DFT results

crystal & symmetry & system & theory & remark & result \\
\hline
BiP3Y2 & P-6m2 & in the unit cell of Y2TlP3 & PBEsol & doubtful & density of states within about 0.2 eV of the Fermi level 0.129 states/eV per atom \\
Al4Ni3 & C2/m & in the unit cell of Ni3Sn4 & PBEsol & - & density of states within about 0.2 eV of the Fermi level 0.511 states/eV per atom \\
Fe3NPd & Pm-3m & biaxial ε_∥ = +3%, (001) plane & PBEsol & - & density of states within about 0.2 eV of the Fermi level 0.888 states/eV per atom; spin polarisation near the Fermi level -62.01 %; largest spin moment on one atom 2.652 μB; mean in-plane stress, positive in tension 10.22 GPa \\
CCaNa4S & P-6m2 & - & optB88-vdW & doubtful & density of states within about 0.2 eV of the Fermi level 0.118 states/eV per atom \\
titanium(IV) selenide & P-3m1 & in the unit cell of HfSe2 & PBE+D3(BJ) & doubtful & density of states within about 0.2 eV of the Fermi level 0.262 states/eV per atom \\
ordered In0.5Al0.5Sb & Amm2 & under +3% shear between [100] and [010] & PBE+D3(BJ) & doubtful: it relaxed to a cell whose proportions differ from the given one's by over 8% & density of states within about 0.2 eV of the Fermi level 0.355 states/eV per atom; energy relative to the unstrained cell 1.815 meV/atom; shear stress 0.815 GPa \\
AlB2-type NbB2 & P6/mmm & - & PBEsol & - & density of states within about 0.2 eV of the Fermi level 0.343 states/eV per atom; mean Fermi velocity 8.143 10⁵ m/s \\
rock salt lanthanum monosulphide & - & - & LDA & - & density of states within about 0.2 eV of the Fermi level 0.543 states/eV per atom; mean Fermi velocity 7.231 10⁵ m/s; shear modulus (Hill average) 44.61 GPa; Young's modulus (Hill average) 115.9 GPa; elastic constant C11 236.3 GPa; elastic constant C12 25.71 GPa \\
FeCoPdNi & Pmmm & -1.5% biaxial strain in the (100) plane & PBEsol & - & density of states within about 0.2 eV of the Fermi level 0.760 states/eV per atom; spin polarisation near the Fermi level -59.69 %; largest spin moment on one atom 2.843 μB; energy relative to the unstrained cell 4.896 meV/atom; mean in-plane stress, positive in tension -4.360 GPa \\
Sn2GeSi2 & Imm2 & - & BLYP & - & density of states within about 0.2 eV of the Fermi level 0.060 states/eV per atom \\
CoMnNi6 & P4/mmm & under +3% shear between [100] and [001] & PBE & - & density of states within about 0.2 eV of the Fermi level 1.169 states/eV per atom; spin polarisation near the Fermi level -64.35 %; largest spin moment on one atom 3.388 μB; energy relative to the unstrained cell 4.092 meV/atom; shear stress 3.887 GPa \\
Ru2NiSi6 & Immm & - & r²SCAN & - & density of states within about 0.2 eV of the Fermi level 0.309 states/eV per atom \\
C3Si3Sn2 & Cm & uniaxial strain ε = +2.25% along [001] & LDA & - & density of states within about 0.2 eV of the Fermi level 0.160 states/eV per atom; energy relative to the unstrained cell 4.824 meV/atom; uniaxial stress, positive in tension 4.174 GPa \\
CuNiS2Se2 & P2/m & - & PBEsol & - & density of states within about 0.2 eV of the Fermi level 0.542 states/eV per atom \\
RuSi2 & Fm-3m & - & PBEsol & - & density of states within about 0.2 eV of the Fermi level 0.747 states/eV per atom; mean Fermi velocity 5.576 10⁵ m/s \\
ClHOZr & Pmm2 & biaxial ε_∥ = -1.6%, (001) plane & SCAN & - & density of states within about 0.2 eV of the Fermi level 0.539 states/eV per atom; mean Fermi velocity 2.250 10⁵ m/s \\